DFT results

We ran PBEsol on Al2Se4Zn (space group P-42m) (uniaxial strain ε = +1.5% along [110]) and found that its lowest optical phonon frequency at Γ (imaginary shown as negative) is 77.69 1/cm, its average electronic part of the relative permittivity is 6.644 and its static refractive index n(0) averaged over directions is 2.578.
We ran PBEsol on CGe4Sn (space group I-4m2) and found that its lowest optical phonon frequency at Γ (imaginary shown as negative) is 46.28 1/cm.
When Ag4Al (space group Immm) (pressurized to 15 GPa) is calculated with HSE06, the lowest optical phonon frequency at Γ (imaginary shown as negative) is 76.66 1/cm.
When Cu2ZnBr4 (space group P-42m) (at 4.5 GPa) is calculated with HSE06, the lowest optical phonon frequency at Γ (imaginary shown as negative) is 43.27 1/cm.
When Au6Nb2Ta (space group R-3m) (pressurized to 2 GPa) is calculated with PBEsol, the lowest optical phonon frequency at Γ (imaginary shown as negative) is 53.48 1/cm.
We ran r2SCAN on BaBiClO2 (space group Cmcm) and found that its lowest optical phonon frequency at Γ (imaginary shown as negative) is 78.28 1/cm, its direction-averaged lattice contribution to the thermal conductivity at room temperature is 3.609 W/(m·K) and its Tr(κ_L)/3 at room temperature with zero isotopic mass variance is 3.621 W/(m·K).
We ran LDA on Cu2PbY (space group Fm-3m) and found that its lowest optical phonon frequency at Γ (imaginary shown as negative) is 110.7 1/cm.
We ran SevenNet-l3i5 (machine-learned potential) on C3TaTiW (space group P3m1) and found that its lowest optical phonon frequency at Γ (imaginary shown as negative) is 80.90 1/cm.
We ran WC on CSi (space group P3m1) and found that its lowest optical phonon frequency at Γ (imaginary shown as negative) is 164.4 1/cm.
When HgLi2SeSnTe3 (space group Cm) (uniaxially strained by +2.4% along [010], zero transverse strain) is calculated with PET-OMat-S (machine-learned potential), the lowest optical phonon frequency at Γ (imaginary shown as negative) is 32.88 1/cm.
We ran r2SCAN on AlBa2NbO6 (space group Fm-3m) (uniaxial strain ε = +2% along [111]) and found that its lowest optical phonon frequency at Γ (imaginary shown as negative) is 130.4 1/cm, its average electronic part of the relative permittivity is 4.529, its static refractive index n(0) averaged over directions is 2.128 and its double refraction (n_e − n_o) is 0.009.
When ZrWS4 (space group P2/m) is calculated with rVV10, the lowest optical phonon frequency at Γ (imaginary shown as negative) is 78.29 1/cm.